{"compound": "Pb3(AsO4)2", "space_group": "P21/c", "method": "r²SCAN", "B0 [GPa]": 48}
{"compound": "Bi₂CuMnSe₅", "space_group": "Cmc2₁", "method": "r²SCAN+rVV10", "stiffness coefficient c55 [GPa]": 12.5, "stiffness coefficient c66 [GPa]": 14.5}
{"compound": "Rb3UI2Br6", "space_group": "C2/m", "method": "r²SCAN+U", "atomic volume [Å³/atom]": 44.4}
{"compound": "Ba₂PPd₆Pt", "space_group": "C2/m", "method": "r²SCAN", "3p orbital population per P atom (occupied states)": 3.5, "occupied P 3p band centre relative to EF [eV]": -4.67}
{"compound": "V2O3F3", "space_group": "P1", "method": "r²SCAN+U", "effective mass of electrons [m₀]": 4.20}
{"compound": "Zr6Zn5In", "space_group": "Immm", "method": "r²SCAN", "Zr-4d N(EF) per eV per Zr atom": 0.87, "Zn-3d N(EF) per eV per Zn atom": 0.011, "In-5s N(EF) per eV per In atom": 0.018, "In-5p N(EF) per eV per In atom": 0.17}
{"compound": "Ba₃CrO₅", "space_group": "I4/mcm", "method": "HSE06", "computed bandgap [eV]": 3.21}
{"compound": "CaNiP₂Pd", "space_group": "I4̄m2", "method": "r²SCAN", "magnitude of CQ(Ni) [MHz]": 3.40, "Ni NQR frequency ν_NQR (highest line) [MHz]": 1.70, "electric field gradient Vzz at P [×10²¹ V/m²]": 5.22, "EFG asymmetry parameter η at the P site": 0.18}
{"compound": "Ba3Cu3Sc3InO12", "space_group": "I222", "method": "r²SCAN+U", "magnetic moment per atom [μ_B/atom]": 0.14}
{"compound": "Ac₃Cs₄LaS₈", "space_group": "R3̄m", "method": "r²SCAN+rVV10 shifted to the HSE06 gap", "photon energy at which the direct absorption coefficient reaches 1 μm⁻¹ [eV]": 3.57, "computed E_onset − Eg [eV]": 0.08, "photon energy at which the direct absorption coefficient reaches 10 μm⁻¹ [eV]": 3.84, "direct optical absorption coefficient α at λ = 589 nm [per μm]": 0.00, "η_max of an ideal 0.5 μm thick solar cell (direct transitions only) [%]": 1.0}
{"compound": "BrCeI₃", "space_group": "Cmcm", "method": "r²SCAN+rVV10", "energy above hull (E_hull) [meV atom⁻¹]": 141, "cohesion energy [eV per atom]": 3.37, "mass per unit volume [g/cc]": 4.61, "formation energy per atom including spin-orbit coupling [eV per atom]": -1.331}
{"compound": "C₁₄H₁₈CuMo₄N₁₀O₁₃", "space_group": "P1̄", "method": "r²SCAN+rVV10", "stiffness coefficient c44 [GPa]": 13.7, "stiffness coefficient c55 [GPa]": 9.2, "stiffness coefficient c66 [GPa]": 15.6, "stiffness coefficient c14 [GPa]": 3.1, "stiffness coefficient c15 [GPa]": 3.6, "stiffness coefficient c16 [GPa]": 8.0}
{"compound": "Cu₂F₈Sr", "space_group": "I4̄", "method": "r²SCAN shifted to the HSE06 gap", "photon energy at which the direct absorption coefficient reaches 1 μm⁻¹ [eV]": 3.99, "computed E_onset − Eg [eV]": 0.07, "photon energy at which the direct absorption coefficient reaches 10 μm⁻¹ [eV]": 4.13, "direct optical absorption coefficient α at λ = 589 nm [per μm]": 0.00, "η_max of an ideal 0.5 μm thick solar cell (direct transitions only) [%]": 0.0}
{"compound": "Fe₃Mn₂Zn", "space_group": "P4/mmm", "method": "r²SCAN", "average Mn Bader charge [e]": 0.23, "average Fe Bader charge [e]": -0.11, "average Zn Bader charge [e]": -0.13}
{"compound": "BrCdClO₂Pb₂", "space_group": "Cm", "method": "r²SCAN+rVV10", "energy above hull (E_hull) [meV atom⁻¹]": 2, "cohesion energy [eV per atom]": 3.64, "mass per unit volume [g/cc]": 7.22, "formation energy per atom including spin-orbit coupling [eV per atom]": -1.273}
{"compound": "O₆PdSr₃Zn", "space_group": "R3̄c", "method": "r²SCAN", "effective mass of electrons [m₀]": 7.60}
{"compound": "PbCo2V2O8", "space_group": "I41cd", "method": "r²SCAN+U", "mean Bader atomic volume of lead [Å3]": 21.4, "mean Bader atomic volume of cobalt [Å3]": 8.9, "mean Bader atomic volume of vanadium [Å3]": 7.4, "mean Bader atomic volume of oxygen [Å3]": 13.5}
{"compound": "MnCr2RuO8", "space_group": "Cmmm", "method": "r²SCAN+U", "average Mn Bader charge [e]": 2.04, "average Cr Bader charge [e]": 2.03, "average Ru Bader charge [e]": 2.09, "average O Bader charge [e]": -1.02}
{"compound": "Ag₂SSnTe₃Zn", "space_group": "Cm", "method": "r²SCAN+rVV10", "B0 [GPa]": 50}
{"compound": "C₅H₅AgO₄", "space_group": "P2₁", "method": "r²SCAN+rVV10", "energy separation ΔE to the next valence band [eV]": 0.00}
{"compound": "Hf5IrZn4", "space_group": "P4/mmm", "method": "r²SCAN", "free-carrier plasma frequency [eV]": 2.76, "√⟨v_F²⟩ [×10⁵ m/s]": 3.81, "ρ·λ [×10⁻¹⁶ Ω m²]": 26.8, "smallest intraband plasma frequency [eV]": 1.74, "maximum plasma frequency [eV]": 3.14, "product of resistivity and electron mean free path along the most favourable axis [×10⁻¹⁶ Ω m²]": 21.3}
{"compound": "K₃O₆PmPr₂", "space_group": "C2/m", "method": "r²SCAN", "effective mass mn* for electrons 11° away from [101] [m₀]": 0.70, "effective mass of electrons along the crystallographic b axis [m₀]": 0.71, "effective mass mn* for electrons 14° away from [101̄] [m₀]": 0.72}
{"compound": "Nb₂Ti₂Zr", "space_group": "P2/c", "method": "r²SCAN", "4d orbital population per Zr atom (occupied states)": 3.2, "occupied Zr 4d band centre relative to EF [eV]": -1.57, "3d orbital population per Ti atom (occupied states)": 2.8, "occupied Ti 3d band centre relative to EF [eV]": -1.22, "4d orbital population per Nb atom (occupied states)": 4.4, "occupied Nb 4d band centre relative to EF [eV]": -1.61}
{"compound": "Lu₅Rh₃", "space_group": "P6₃/mcm", "method": "r²SCAN", "magnetic moment per atom [μ_B/atom]": 0.07}